DFT results

At the r2SCAN meta-GGA level, a (110) film of CuZnO2 (about 8 Å thick ({110} on the underlying tetragonal axes), with Ge for the outermost Cu) shows a largest spin moment on one atom of 0.620 μB.

According to HSE03, an ilmenite nickel titanate(10-11) slab [R-3] (8.4 Å thick) has a largest spin moment on one atom of 1.698 μB.

According to DFT (PBEsol), Cr2TlKF6 [Fm-3m] has a largest spin moment on one atom of 3.184 μB.

According to DFT (PBE), the Co(Ni) defect (16-fold site) in Ni5Zr [F-43m] (on 1 of 20 sublattice sites) has a largest spin moment on one atom of 1.592 μB.

According to DFT (PBEsol), the (100) surface of TiBrCl [P4/nmm] (4.6 Å film) has a largest spin moment on one atom of 1.649 μB.

At the DFT (PBE) level, a vanadium substitutional on Zr (site 1 of 2) in a sheet of ordered ZrNCl0.5Br0.5 (on 1 of 8 sublattice sites) shows a largest spin moment on one atom of 0.807 μB.

At the rVV10 level, H2CoO2 [C2/m] shows a largest spin moment on one atom of 2.588 μB.

According to r2SCAN meta-GGA, NiRb2O2 [I4/mmm] has a largest spin moment on one atom of 1.279 μB.

At the r2SCAN+rVV10 level, the Bi(Mo) defect (site 1 of 3) in ordered W0.25Mo0.75S0.5Se1.5 [Cm] (on 1 of 6 sublattice sites) shows a largest spin moment on one atom of 0.223 μB.

At the DFT (PBE) level, wolframite-type manganese molybdate (remark: not the ground state) shows a largest spin moment on one atom of 3.862 μB.

At the DFT (PBE) level, a neutral S interstitial in WMoSTe3 [P3m1] (24-atom cell) shows a largest spin moment on one atom of 0.000 μB.

At the DFT (PBE) level, ordered Ba0.5Sr0.5MnO3 [P-6m2] (remark: not the ground state) shows a largest spin moment on one atom of 2.805 μB.

At the HSE06 hybrid DFT level, InZn15S16 [P3m1] (remark: doubtful) shows a largest spin moment on one atom of 0.164 μB.

At the vdW-DF-cx level, the V(Cd)⁰ defect (site 1 of 2) in Zn2CdSe3 [P3m1] (48-site supercell) shows a largest spin moment on one atom of 0.006 μB.

At the DFT (PBE) level, the O(F) defect in Cs4HFI2 [Cmmm] (on 1 of 4 sublattice sites) (remark: doubtful) shows a largest spin moment on one atom of 0.939 μB.

At the PBE+D3(BJ) level, the V(Nb)⁰ defect in NbS2Cl2 [C2/m] (30-site supercell) shows a largest spin moment on one atom of 0.166 μB.

At the optB88-vdW level, a nanosheet of rhombohedral chromium(III) chloride (layer count 1) shows a largest spin moment on one atom of 2.938 μB.

At the LDA+U level, a nanosheet of CdCl2-type nickel chloride [R-3m] (3 layers thick) shows a largest spin moment on one atom of 1.658 μB.

At the PBE+D3(BJ) level, the H(i)⁰ defect in CdI2-type hafnium disulfide (biaxial ε∥ = +3% on (0001), 27 atoms/cell) shows a largest spin moment on one atom of 0.069 μB.

According to DFT (PBE), Fe2RuScO6 [R3] (remark: doubtful) has a largest spin moment on one atom of 3.401 μB.

At the r2SCAN meta-GGA level, a Cu3Au-type MnPt3(111) slab (4.5 Å thick) shows a largest spin moment on one atom of 4.265 μB.

At the DFT (PBE) level, a cobalt trifluoride(10-10) slab [R-3c] (7.4 Å thick) (remark: not the ground state) shows a largest spin moment on one atom of 2.951 μB, a density of states within about 0.2 eV of the Fermi level of 0.524 states/eV per atom and a spin polarisation near the Fermi level of -52.84 %.

At the DFT (PBE) level, a NiVSi(110) slab [F-43m] (3.9 Å thick) shows a largest spin moment on one atom of 0.838 μB.

According to DFT-LDA, a beta-cesium chromium trichloride(100) slab (18.6 Å thick) (remark: not the ground state) has a largest spin moment on one atom of 3.999 μB.